Simulation summary

Compound & Case & Theory & Remark & log10(rate on TiN(100) / rate on SiO$_{2}$) at 150 °C \\
\hline
clean TiN(100) vs. a-SiO$_{2}$ with 4.1 OH/nm² & initial uptake of (benzene)(1,3-cyclohexadiene)ruthenium after the inhibitor acetic acid (100 Pa; a full layer wherever it stays), precursor partial pressure 10 Pa & transition-state theory on optB88-vdW//r2SCAN+rVV10 (no better than guessing on published processes) & r2SCAN+rVV10 missed its lab check on sticking probabilities; first steps on ideal surfaces, not a film's selectivity; one patch of a glass that a learned potential made; the slab has a lower form; this approach missed its lab check on selectivity; uptake on SiO2 may be too low; uptake on TiN(100) is rough & -25.6 \\